We ran DFT-r2SCAN on Zn3AgSr4 (space group Pmm2, no. 25) and found that its unscreened plasma energy of free electrons is 3.76 eV, its least unscreened plasma energy over polarisations is 2.57 eV, its lowest plasmon is 9.25 eV, its plasmonic quality −ε1/ε2 at 633 nm is 1.2, its sunlight absorbed by an opaque piece is 30 % and its daylight through a 10 nm film is 50 %. We ran DFT-r2SCAN on Co5Ga4Ge (space group P4/mmm) and found that its unscreened plasma energy of free electrons is 4.35 eV, its least unscreened plasma energy over polarisations is 2.84 eV, its sunlight absorbed by an opaque piece is 47 %, its daylight through a 10 nm film is 29 % and its mean interband ε2 from 800 to 2500 nm is 24. We ran r²SCAN+rVV10 on beta-gallium dibromide and found that its electrons per atom (filled shells, Ga 4s) is 1.5, its band centre from the valence band top (filled shells, Ga 4s) is -3.88 eV, its electrons per atom (filled shells, Ga 4p) is 1.2, its electrons per atom (filled shells, Br 4p) is 5.3 and its band centre from the valence band top (filled shells, Br 4p) is -1.95 eV. When La4GeTe3 (space group I4/mmm, no. 139) is calculated with r²SCAN+rVV10, the permittivity at 633 nm (ε1) is 4.7 and the permittivity at 633 nm (ε2) is 7.3. When RhNi2Fe3 (space group Cmmm, no. 65) is calculated with DFT-r2SCAN, the formation energy is -0.09 eV per atom. We ran DFT-r2SCAN on SnZn2Rh4V (space group P4/mmm, no. 123) and found that its nearest neighbours (Rh–Zn) is 2.62 Å, its nearest neighbours (V–Rh) is 2.62 Å and its nearest neighbours (Rh–Sn) is 2.67 Å. When Au2AgCa4 (space group Cm, no. 8) is calculated with DFT-r2SCAN, the resistivity times mean free path along worst axis is 30.9 ×10⁻¹⁶ Ω m². When Ga7Pd3 (space group Im-3m, no. 229) is calculated with DFT-r2SCAN, the volume is 16.9 Å³ per atom. We ran r²SCAN+rVV10 shifted to the HSE06 gap on Rb3ScS3 (space group C2/m) and found that its refractive index at long wavelengths is 1.86, its electronic permittivity is 3.46, its refractive index at 589 nm is 1.93, its birefringence at long wavelengths is 0.075, its birefringence at 589 nm is 0.088 and its Abbe number is 18. We ran DFT-r2SCAN on PtLiNaO3 (space group P2_1/m, no. 11) and found that its nearest neighbours (Li–O) is 1.95 Å, its nearest neighbours (Pt–O) is 1.99 Å and its nearest neighbours (Na–O) is 2.28 Å. We ran r²SCAN+U on MnP4O12 (space group P2_1/c, no. 14) and found that its calculated band gap is 1.55 eV. When Pu5NaCl12 (space group C2/m, no. 12) is calculated with DFT-HSE06, the calculated gap of one spin is 6.35 eV.